Computed values

Within DFT (r2SCAN), 193Ir Mössbauer spectroscopy of yttrium iridium fluoride YIrF$_7$ [P2$_1$/c] is found to have a chemical isomer shift of Ir relative to iridium metal of -1.82 mm/s. Within DFT (r2SCAN), the 193Ir Mössbauer spectrum of LaIrAl2 [R-3m] is found to have a chemical isomer shift of Ir relative to iridium metal of 0.79 mm/s. Within r2SCAN+rVV10, 193Ir Mössbauer spectroscopy of IrTe$_7$Br$_7$ [P$\bar{1}$] is found to have a chemical isomer shift of Ir relative to iridium metal of -0.69 mm/s. Within DFT (r2SCAN), 193Ir Mössbauer spectroscopy of gadolinium osmium iridium silicide GdOsIrSi$_2$ [I$\bar{4}$m2] is found to have a chemical isomer shift of Ir relative to iridium metal of 0.02 mm/s. The 193Ir Mössbauer spectrum of IrPd3Sn4 [Pm] was studied in DFT (r2SCAN), where its chemical isomer shift of Ir relative to iridium metal equals -0.77 mm/s. Within DFT (r2SCAN), 193Ir Mössbauer spectroscopy of Hf-Fe-Ir compound Hf$_3$Fe$_2$Ir [P4/mmm] is found to have a chemical isomer shift of Ir relative to iridium metal of 1.19 mm/s. Within DFT (r2SCAN), the 193Ir Mössbauer spectrum of La4IrGe3 [Pmm2] is found to have a chemical isomer shift of Ir relative to iridium metal of 1.41 mm/s. 193Ir Mössbauer spectroscopy of strontium iridium tin nitride Sr$_5$IrSnN$_2$ [P4/mmm] was studied in r2SCAN+rVV10, where its chemical isomer shift of Ir relative to iridium metal equals 1.93 mm/s. Within DFT (r2SCAN), 193Ir Mössbauer spectroscopy of Sr-Ca-Ir compound Sr$_2$CaIr [Pnma] is found to have a chemical isomer shift of Ir relative to iridium metal of 2.14 mm/s. Within DFT (r2SCAN), 193Ir Mössbauer spectroscopy of titanium cobalt iridium germanide TiCoIrGe [I$\bar{4}$m2] is found to have a chemical isomer shift of Ir relative to iridium metal of 0.38 mm/s. The 193Ir Mössbauer spectrum of La8CoIrAu2 [P2/m] was studied in DFT (r2SCAN), where its chemical isomer shift of Ir relative to iridium metal equals 3.19 mm/s. 193Ir Mössbauer spectroscopy of barium iridium zinc boride BaIr$_2$Zn$_2$B [P4/mmm] was studied in DFT (r2SCAN), where its chemical isomer shift of Ir relative to iridium metal equals -0.23 mm/s. Within DFT (r2SCAN), the 193Ir Mössbauer spectrum of RuIrF6 [P312] is found to have a chemical isomer shift of Ir relative to iridium metal of -3.19 mm/s. 193Ir Mössbauer spectroscopy of La-Ni-Ir compound LaNiIr$_2$ [R$\bar{3}$m] was studied in DFT (r2SCAN), where its chemical isomer shift of Ir relative to iridium metal equals 1.30 mm/s. 193Ir Mössbauer spectroscopy of Sr-Ir-Pt-Ga compound SrIrPtGa$_2$ [P4/nmm] was studied in DFT (r2SCAN), where its chemical isomer shift of Ir relative to iridium metal equals 1.01 mm/s. Within DFT (r2SCAN), 193Ir Mössbauer spectroscopy of Sr-Ir-Zn-Ga compound SrIrZnGa [R3m] is found to have a chemical isomer shift of Ir relative to iridium metal of 0.58 mm/s.